Task: estimate the LDA result for HfO₂, tetragonal, S.G. P42/nmc (pinned to the (011) surface mesh of the polar phase at -3% biaxial strain, own lowest-energy film orientation) (remark: not checked against measurements; the tetragonal cell is distorted, and is tetragonal only on average).
Answer: average ion-clamped dielectric constant ε_∞ 4.91

Task: estimate the r2SCAN+rVV10 result for In(NMe2)3 adsorbed on hydroxylated β-Ga2O3(010), with 5.8 terminal OH and 5.8 bridging OH per nm² (coverage 0.73 per nm², reacted: InC6H20N3 (with H2 from the surface, on O)) (remark: not checked against measurements; counts from the monomer, though the vapour can be largely dimers; other products may be lower).
Answer: energy change on reactive adsorption of the gas-phase molecule (negative if exothermic) -3.71 eV

Task: estimate the ωB97X-D3(BJ) result for gaseous Hf(SiCl3)Cl3 (name: trichloro(trichlorosilyl)hafnium).
Answer: Hf partial atomic charge (Hirshfeld) 0.59 e, Hirshfeld charge on the trichlorosilyl ligand -0.16 e and stockholder (Hirshfeld) charge on each Cl atom attached solely to the central Hf -0.15 e

Q: What does r2SCAN+rVV10 give for Ni/c-TaN(100) (single adatom, clean distorted surface) (unreacted adsorbed state) (remark: this method missed its lab check; the slab's magnetism may be an artefact; a soft, vacancy-free slab, unlike the real crystal)?
A: The single-atom adsorption strength relative to the gas-phase atom (higher = more strongly bound) is 3.17 eV.

Task: estimate the r2SCAN-D4//ωB97X-D3(BJ) result for the gas-phase dissociative ionization e⁻ + SiMe2Cl → SiMe2⁺ + Cl + 2 e⁻ (remark: not checked against measurements).
Answer: thermodynamic threshold energy at 0 K 11.59 eV

Task: estimate the transition-state theory on r2SCAN+rVV10 result for the reaction [C2H3O2]* + Hf(NMe2)4 → NMe2* + [C2H3O2]Hf(NMe2)3* (Hf(NMe2)4 = tetrakis(dimethylamido)hafnium) at a full inhibitor layer of acetic acid (bound by AcOH + OH* → C2H3O2* + H2O; 4.1 per nm²) on amorphous TiO₂ surface with an OH density of 4.1 nm⁻² (1.46 nm² surface unit cell, gas-phase pressure of 10 Pa) (remark: not checked against measurements; a higher saddle may lie on the way; an unconfirmed saddle; one patch of a glass that a learned potential made; with estimated vibrations).
Answer: Arrhenius activation energy E_a with the adsorbed state as initial state, T = 250 °C 0.65 eV, log10 of the attempt frequency for reaction from the adsorbed state in s⁻¹ at 250 °C 13.1, log k (base 10, k in s⁻¹) for the surface reaction from the adsorbed state at 250 °C 6.9 and log10 of the forward rate per site in s⁻¹ at 250 °C, ignoring the reverse reaction -2.8

Task: estimate the CCSD(T)//ωB97X-D3(BJ) result for the gas-phase dissociative ionization e⁻ + RuEt(CO)2 → Ru(CO)2 + C2H5⁺ + 2 e⁻ (remark: not checked against measurements).
Answer: thermodynamic threshold energy at 0 K 10.58 eV

Task: estimate the optB88-vdW//r2SCAN+rVV10 result for the reaction Hf(NMe2)4 → Hf(NMe2)3* + NMe2* (Hf(NMe2)4 = tetrakis(dimethylamido)hafnium) at a full inhibitor layer of acetic acid (bound by AcOH → C2H3O2* + ½ H2; 6.8 per nm²), less one molecule per cell, on clean (0001) facet of Co (surface cell area 1.47 nm²) (remark: not checked against measurements).
Answer: reaction energy with the products still adsorbed, referenced to the separated reactants -1.05 eV